Simulation summary

## bare Mo(110), reaction Hf(NEtMe)4 → C12H31HfN4* + H* (by C-H scission; Hf(NEtMe)4 = tetrakis(ethylmethylamido)hafnium), 1.12 nm² cell
r2SCAN+rVV10 results
remark: crowded by its periodic images
dTS(C–H) of the bond cleaved in the reaction: 1.54 Å
lower bound on the imaginary frequency along the reaction coordinate at the transition state: 1063 cm^-1
zero-point vibrational energy (ZPVE) correction to the transition-state energy vs separated reactants: -0.19 eV

## clean Pt(111) surface, reaction Mo(NtBu)2(NMe2)2 → C12H29MoN4* + H* (by C-H scission; Mo(NtBu)2(NMe2)2 = bis(tert-butylimido)bis(dimethylamido)molybdenum), 1.07 nm² periodic slab model
r2SCAN+rVV10 results
remark: its electronic state is in doubt
dTS(C–H) of the bond cleaved in the reaction: 1.46 Å
lower bound on the imaginary frequency along the reaction coordinate at the transition state: 883 cm^-1
zero-point vibrational energy (ZPVE) correction to the transition-state energy vs separated reactants: -0.05 eV

## InP(001)-(2×2), H-covered, reaction CH3(g) + H* → CH4(g) (abstraction by a radical) at a surface P atom, 1 H atom per dimer, A_cell = 1.39 nm²
r2SCAN+rVV10 results
d(C–H) at the TS (bond formed): 1.93 Å
TS bond length of the P–H bond that is cleaved: 1.45 Å
νi(TS), lower bound: 92 cm^-1

## otherwise hydrogen-passivated GaN(0001) with an in-plane strain of +1.5%, reaction CH3* + H* → CH4(g) (recombinative desorption) at two neighbouring top atoms (Ga-CH3 and Ga-H), 0.75 ML H coverage, 1.08 nm² surface cell
r2SCAN+rVV10 results
d(C–H) at the TS (bond formed): 1.36 Å
TS bond length of the Ga–C bond that is cleaved: 2.18 Å
TS bond length of the Ga–H bond that is cleaved: 1.95 Å
νi(TS), lower bound: 1111 cm^-1

## AlN (000-1) face covered with adsorbed hydrogen, reaction Al(CH3)3(g) + H* → Al(CH3)2* + CH4(g) (exchange with a surface group; the molecule's C atom bonds to the surface group's H atom, and the rest of the molecule stays on the surface) at a surface N atom, 0.75 ML H coverage, 1.00 nm² surface cell
r2SCAN+rVV10 results
d(C–H) at the TS (bond formed): 1.28 Å
TS bond length of the Al–C bond that is cleaved: 2.28 Å
TS bond length of the N–H bond that is cleaved: 1.53 Å
νi(TS), lower bound: 952 cm^-1

## Si(110) surface with all other surface sites capped by H, reaction SiH2CH3* → SiH* + CH4(g) (elimination from an adsorbed fragment; the group's CH3 leaves with one of its own H atoms) at two bonded surface atoms (Si-SiH2CH3 and Si-H), 1.25 nm² simulation cell
r2SCAN+rVV10 results
d(C–H) at the TS (bond formed): 1.51 Å
TS bond length of the Si–C bond that is cleaved: 2.28 Å
TS bond length of the Si–H bond that is cleaved: 1.52 Å
νi(TS), lower bound: 1175 cm^-1

## GaP(001)-(2×2), H-covered, reaction Zn(CH3)2(g) + H* → ZnCH3* + CH4(g) (exchange with a surface group; the molecule's C atom bonds to the surface group's H atom, and the rest of the molecule stays on the surface) at a surface P atom, 1 H atom per dimer, A_cell = 1.18 nm²
r2SCAN+rVV10 results
d(C–H) at the TS (bond formed): 1.54 Å
TS bond length of the Zn–C bond that is cleaved: 2.07 Å
TS bond length of the P–H bond that is cleaved: 1.70 Å
νi(TS), lower bound: 1082 cm^-1

## clean Cu(111) surface, reaction HCOOH → CHO2* + H* (by C-H scission), 0.88 nm² periodic slab model
r2SCAN+rVV10 results
dTS(C–H) of the bond cleaved in the reaction: 1.46 Å
lower bound on the imaginary frequency along the reaction coordinate at the transition state: 938 cm^-1

## bare TiN(100), reaction EtOH → C2H5O* + H* (by C-H scission, on the surface's metal atoms; EtOH = ethanol), 1.16 nm² cell
r2SCAN+rVV10 results
dTS(C–H) of the bond cleaved in the reaction: 1.65 Å
lower bound on the imaginary frequency along the reaction coordinate at the transition state: 968 cm^-1

## otherwise clean GaAs(001)-β2(2×4), reaction CH3* + H* → CH4(g) (recombinative desorption) at a threefold atom at the trench's edge and the dimer atom that it bears (Ga-CH3 and As-H), 2.55 nm² cell
r2SCAN+rVV10 results
remark: the surface rearranged as it relaxed
d(C–H) at the TS (bond formed): 1.59 Å
TS bond length of the Ga–C bond that is cleaved: 2.14 Å
TS bond length of the As–H bond that is cleaved: 1.81 Å
νi(TS), lower bound: 1178 cm^-1

## clean W(110) surface, reaction Mo(C6H6)2 → C12H11Mo* + H* (by C-H scission), 1.13 nm² periodic slab model
r2SCAN+rVV10 results
remark: crowded by its periodic images
dTS(C–H) of the bond cleaved in the reaction: 1.58 Å
lower bound on the imaginary frequency along the reaction coordinate at the transition state: 973 cm^-1
zero-point vibrational energy (ZPVE) correction to the transition-state energy vs separated reactants: -0.41 eV

## bare Co(0001), reaction SiMe3(NMe2) → C5H14NSi* + H* (by C-H scission; SiMe3(NMe2) = (dimethylamino)trimethylsilane), 0.84 nm² cell
r2SCAN+rVV10 results
dTS(C–H) of the bond cleaved in the reaction: 1.79 Å
lower bound on the imaginary frequency along the reaction coordinate at the transition state: 294 cm^-1
zero-point vibrational energy (ZPVE) correction to the transition-state energy vs separated reactants: -0.17 eV